DFT results

formula & symmetry & functional & elastic shear modulus [GPa] & elastic modulus [GPa] \\
\hline
Bi₂Sc₃S & Immm & r2SCAN meta-GGA & 43 & 107 \\
Pd2CuIn & I4/mmm & r2SCAN meta-GGA & 52 & 139 \\
Ba2In2Bi3 & C2/m & r2SCAN+rVV10 & 13 & 35 \\
AlGaAg₂O₄ & P3̄m1 & r2SCAN meta-GGA & 55 & 148 \\
Cd2UO5 & C2/c & r2SCAN meta-GGA & 26 & 71 \\
CsZnInSe3 & Cmcm & r2SCAN+rVV10 & 18 & 44 \\
Rb2GeTeO6 & R3 & r2SCAN meta-GGA & 40 & 100 \\
Rb₃Br₂Cl & I4/mmm & r2SCAN+rVV10 & 8 & 20 \\